DFT results

compound; method; remark; result
film of α-Ti3AlC2(0001) on MoSi2-type OsAl2(001); r2SCAN+rVV10 with HSE06 band edges; this method failed a lab check: a barrier's change between two metals on one substrate; "φBn 0.46 eV; φBp 0.57 eV"
rhombohedral PdCoO2(0001)/orthorhombic FeSi2(201); r2SCAN+rVV10; -; "shortest film–substrate distance 2.24 Å; interface dipole -0.30 eV"
P-3m1 HfS2(0001) on P63/mmc MoS2(0001); r2SCAN+rVV10 with HSE06 band edges; -; "band offset VBM(HfS2) − VBM(MoS2) -1.12 eV; band offset CBM(HfS2) − CBM(MoS2) -0.72 eV"
orthorhombic ScAlN2(110) [wurtzite (10-10)] covered by cubic Rb2O(110); r2SCAN+rVV10 with HSE06 band edges; -; "band offset VBM(Rb2O) − VBM(ScAlN2) -0.04 eV; band offset CBM(Rb2O) − CBM(ScAlN2) -1.50 eV"
ZrAg on H-terminated diamond(001); r2SCAN meta-GGA; -; specific interfacial energy 1.44 J m⁻²
NbPt2 on InAlAs2(001); r2SCAN meta-GGA; -; specific interfacial energy 0.86 J m⁻²
a-B0.8Ta0.2O1.7–GaN interface; r2SCAN meta-GGA; a learned potential made the glass; "ρ (insulator) 3.097 g cm⁻³; optical dielectric constant of the insulator 2.491"
a-Ga0.6Ta0.4O1.9–Si interface; dielectric-dependent PBE0; "a learned potential made the glass; this method failed its lab check"; calculated Eg of the dielectric 5.892 eV
a-Hf0.9Ca0.1O1.9–Si interface; r2SCAN with hybrid band edges; "a learned potential made the glass; this method failed its lab check"; "conduction band offset (Hf0.9Ca0.1O1.9 minus Si) 1.616 eV; valence band offset (barrier for holes from Si into Hf0.9Ca0.1O1.9) 3.502 eV"
a-HfO2–crystalline ZrAlC2 interface; r2SCAN meta-GGA; "a learned potential made the glass; this method failed its lab check"; effective work function (EWF) 3.429 eV
a-HfSiO4–largely disordered LuZr interface, with 2 interfacial O atoms per nm²; r2SCAN meta-GGA; a learned potential made the glass; "workfunction of the detached gate metal 3.359 eV; unrelaxed work of separation 3.614 J m⁻²"
Pm-3m BaMoO3(111) on P3121 AlAsO4(0001); r2SCAN+rVV10; -; "shortest film–substrate distance 2.15 Å; interface dipole -0.26 eV"